First-principles data

1. nickel diphosphide (Pnnm): LDA calculated E_gap 0.00 eV; vs measured: NiP2 (C2/c): optical gap = 0.73 eV (300 K, direct)
2. BaMgCu (P4/nmm): r²SCAN+rVV10 heat of formation 0.00 eV per atom